SCAN gives tetragonal RuNbTa₂ (#123) (-2.25% biaxial strain in the (100) plane, other dimensions held) an electronic DOS in a window of about ±0.2 eV centered on the Fermi energy of 0.462 states/eV per atom, a Fermi-surface average of v_F of 6.120 10⁵ m/s, a strain energy of 29.21 meV per atom and a mean biaxial stress (tension positive) of -13.22 GPa.
RPA@r²SCAN gives cubic Ru₂Ge (#225) a formation energy per atom of 0.28 eV/atom.
PET-OMat-S (machine-learned potential) gives cubic Pt₃CoMg₄Sb₄ (#215) a Hill shear modulus of 31.18 GPa, a Hill Young's modulus E_H of 83.62 GPa, a highest Γ-point phonon frequency of the simulation cell of 266.9 1/cm, a mixing enthalpy with respect to F4̄3m MgCoSb and F4̄3m MgPtSb of -6.920 meV per atom, a ν_H of 0.341 and a polycrystalline longitudinal sound velocity of 3.966 km/s.
SevenNet-0 (machine-learned potential) gives hexagonal Zn₃V (#194) a Hill shear modulus of 21.75 GPa, a Hill Young's modulus E_H of 60.60 GPa, an E − E(Pm3̄m) of 39.77 meV per atom, a ν_H of 0.393, a polycrystalline longitudinal sound velocity of 4.142 km/s and a polycrystalline shear wave velocity of 1.738 km/s.
DFT-PBEsol predicts that tetragonal CuPd₂Ti (#139) (on the lattice of HfPd2Cu) has a ρ(300 K) of 14.9 μΩ·cm.
PET-OMat-S (machine-learned potential) predicts that tetragonal Ga₂PtRu (#123) has a bulk modulus B of 182 GPa.
DFT-r2SCAN predicts that tetragonal Al₄NAs₂Sb (#82) has a lowest ω_opt(Γ) (< 0 if imaginary) of 111.5 1/cm, a κ_l,avg (300 K) of 26.00 W/m-K, a 300 K lattice thermal conductivity (LTC) transverse to the c axis of 26.51 W/m-K, a lattice thermal conductivity parallel to c (300 K) of 25.00 W/m-K and an average κ_L at 300 K (isotopically pure) of 26.38 W/m-K.
PET-OMat-S+D3(BJ) (machine-learned potential) gives KNa2TlBr2Cl2 (P2/m) a polycrystalline shear wave velocity of 1.671 km/s and an elastic Debye temperature θ_D of 181.3 K.
DFT-PBEsol gives tetragonal Zn₄GeSe₅ (#79) a formation energy per atom of -0.42 eV/atom.
DFT-PBEsol predicts that rhombohedral AlCo₃Sc₂ (#166) has an electronic DOS in a window of about ±0.2 eV centered on the Fermi energy of 1.202 states/eV per atom.
DFT-PBEsol gives RuO2 (P42/mnm) (+0.5% uniaxial strain along [100]) a λ_e-ph of 0.916 and a 300 K electron mean free path of 4.346 nm.
DFT-HSE06 predicts that rhombohedral BaSiF₆ (barium fluosilicate) (#166) (+3% uniaxial strain along [0001], other dimensions held) has a mean nearest-neighbor separation of 1.837 Å, a shortest Ba nearest-neighbour distance of 2.828 Å and a d_max from Ba to its first coordination shell of 2.949 Å.
DFT (LDA) gives tetragonal CdLi₂I₄ (#111) (-1.2% biaxial strain in the (001) plane) (remark: without LO-TO splitting) a maximum zone-center phonon frequency (no LO-TO splitting) of 336 1/cm.
DFT-r2SCAN gives rhombohedral ordered Mg₀.₅Zn₀.₅S₀.₂₅Se₀.₇₅ (#160) a crystallographic density D_x of 3.947 g/cm³, a mean nearest-neighbor separation of 2.464 Å, a lattice constant a of 4.045 Å, a unit cell dimension c of 39.93 Å and a mean distance d_avg of the 4 nearest atoms from the Mg site of 2.520 Å.
HSE06+BSE gives tetragonal TlZnCsCl₄ (#107) an exciton binding energy (lowest direct state) of 0.898 eV, an excitation energy of the lowest-lying bright excitonic state of 4.146 eV and a refractive index at 589 nm including excitonic effects of 1.964.
DFT-HSE06 predicts that zinc-blende cadmium monosulfide (#216) (-1% biaxial strain in the (110) plane) has a theoretical direct band gap of 1.890 eV. Measurements on unstrained CdS (sphalerite, F-43m) find a band gap of 2.4 eV.
evGW0@r²SCAN gives orthorhombic LiKO (#64) a theoretical direct band gap of 5.068 eV.
optB88-vdW predicts that TiVS2Te2 (P-6m2) has an atomic volume of 22.3 Å³/atom.
DFT-r2SCAN gives rhombohedral Sn₂Cs₂O₃ (#166) a lattice constant a of 6.245 Å, a unit cell dimension c of 16.32 Å, a crystallographic density D_x of 4.982 g/cm³ and a mean nearest-neighbor separation of 2.388 Å. Measurements on Sn2Cs2O3 (orthorhombic, Pnma) find a density of 4.84 g/cm³.
PBEsol+D3(BJ) gives trigonal Al₅InP₄Sb₂ (#156) (remark: doubtful: it includes the strain energy of another functional's geometry) a formation energy per atom of -0.23 eV/atom.
r²SCAN+D3(BJ) gives tetragonal Zn₂ScY (#123) (remark: doubtful) a ρλ figure of merit for c-axis transport of 22.84 10⁻¹⁶ Ω m².
DFT-PBEsol gives HfMoSn2S8 (C2/m) (at 1 GPa) (remark: without LO-TO splitting) a maximum zone-center phonon frequency (no LO-TO splitting) of 339 1/cm.
DFT-PBEsol predicts that orthorhombic CuCoZr₄ (#65) has an electronic DOS in a window of about ±0.2 eV centered on the Fermi energy of 0.729 states/eV per atom.
DFT-r2SCAN gives Zn3Al3Sb2AsSe3 (Cm) a formation energy per atom of -0.60 eV/atom.